## InCoF₃ in #221
r2SCAN+U results
magnetic moment: 0.0 μB per atom